Crystal & Symmetry & Case & Method & Remark & Result \\
\hline
BaCuGa3 & I4mm & - & PET-OMat-S (machine-learned potential) & - & lowest optical phonon at the zone centre (negative if imaginary) 70.97 cm⁻¹ \\
trigonal Co$_{2}$AuCu$_{3}$Sn$_{6}$ & #149 & Ni$_{\mathrm{Co}}$ (next to 2 Cu and 6 Sn), substitution level 1/6 & WC & doubtful: it includes the strain energy of another functional's geometry & substitution energy -0.3 eV \\
Ag2ZnSiO4 & Pc & Au substituting for Zn, 1 in 4 & SevenNet-l3i5 (machine-learned potential) & - & substitution energy 3.9 eV \\
rock salt gallium monotelluride & #225 & (110) face, 10.2 Å thin film & PBEsol & - & density of states within about 0.2 eV of the Fermi level 0.441 states/eV per atom \\
orthorhombic Mg$_{3}$MoN$_{3}$ & #63 & - & PBEsol & - & formation energy -0.7 eV/atom \\
trigonal Ca$_{2}$Cu$_{4}$SiGe & #164 & - & r2SCAN-L & - & density of states within about 0.2 eV of the Fermi level 0.345 states/eV per atom \\
Cr2As & P4/nmm & (100) surface, 10.5 Å film & PBEsol+DMFT & - & largest lasting moment of a d shell in the paramagnet 3.947 μB; largest instantaneous moment of a d shell 4.097 μB \\
tetragonal Ir$_{2}$Ni$_{4}$GaSi & #115 & Co$_{\mathrm{Si}}$, substitution level 1/4 & PBEsol & - & density of states within about 0.4 eV of the Fermi level 1.111 states/eV per atom; spin polarisation near the Fermi level -18.69 %; net spin moment of the cell 7.7 μB; largest spin moment on one atom 1.611 μB \\